DFT results

Formula & Symmetry & System & Method & Result \\
\hline
triclinic Na$_2$FeO$_3$ & P$\bar{1}$ & - & r2SCAN meta-GGA & volume 10.8 Å^3/atom \\
monoclinic SbAsO$_3$ & P2$_1$/c & - & GGA-PBE & ΔH$_f$ -1.23 eV atom⁻¹ \\
trigonal Li$_3$Be$_2$In$_2$F$_{13}$ & P312 & - & r2SCAN meta-GGA & D$_{calc}$ 3.26 g/cc; cohesive energy 4.50 eV atom⁻¹ \\
hexagonal Sc$_7$Pt$_3$ & P6$_3$mc & - & r2SCAN meta-GGA & largest atomic magnetic moment 0.32 Bohr magnetons; net magnetization 0.15 T; spin polarization ratio at the Fermi energy (absolute value) 32 %; magnetic energy difference ΔE = E$_{other}$ − E$_{FM}$ (lowest-energy other order) 15 meV per magnetic atom \\
SrCd2 & P63/mmc & - & r2SCAN meta-GGA & D$_{calc}$ 6.30 g/cc; energy above the convex hull of competing phases 29 meV/atom; cohesive energy 1.66 eV atom⁻¹; DOS(E$_F$) 0.53 per eV per atom \\
tetragonal K$_5$Cu$_3$Br$_9$ & I4mm & - & r²SCAN+rVV10 & largest atomic magnetic moment 0.34 Bohr magnetons; net magnetization 0.00 T; magnetic energy difference ΔE = E$_{other}$ − E$_{FM}$ (lowest-energy other order) -2 meV per magnetic atom \\
monoclinic Cs$_2$CuHg$_2$O$_4$ & C2/c & - & r²SCAN+rVV10 & largest atomic magnetic moment 0.59 Bohr magnetons; net magnetization 0.00 T; magnetic energy difference ΔE = E$_{other}$ − E$_{FM}$ (lowest-energy other order) -39 meV per magnetic atom \\
rhombohedral lithium orthotellurate (Li$_6$TeO$_6$) & R$\bar{3}$ & without spin polarization & GGA-PBE & theoretical minimum vertical gap between the valence and conduction bands 2.85 eV \\